Simulation summary

Task: estimate the DFT-HSE06 result for Na2ScSbTe4 [P2/m].
Answer: calculated band gap 1.44 eV

Q: What does HISS give for SrMgZn2 [R-3m] (fixed SrMgCu2 cell)?
A: The calculated band gap is 0.00 eV.

Task: estimate the DFT-HSE06 result for Zr5Zn [P-62m] (+1.5% shear strain between [1-100] and [11-20]).
Answer: calculated band gap 0.00 eV

Task: estimate the HSEsol+SOC result for Ca2Au2PSb [P3m1] (under 4 GPa pressure).
Answer: calculated band gap 0.00 eV